Calculated properties

| Formula | Case | Theory | Remark | Mean energy of the minority-spin Ce f level in the conduction band (above the valence band edge) [eV] | Bottom of the minority-spin Ce f level in the conduction band (above the valence band edge) [eV] | Top of the minority-spin Ce f level in the conduction band (above the valence band edge) [eV] | Filling of the minority-spin Ce f level in the conduction band [%] | Share on Ce of the minority-spin Ce f level in the conduction band [%] |
|---|---|---|---|---|---|---|---|---|
| InGaZnO4 (R3m) with Ce on 11.1% of the Zn sites (1.4×10²¹ cm⁻³) | crystal with Ga and Zn in separate layers, periodic array of neutral dopants, at the undoped r2SCAN lattice, no spin-orbit coupling | TASK on r²SCAN geometries | not checked against measurements | 5.76 | 5.25 | 6.66 | 0.0 | 84 |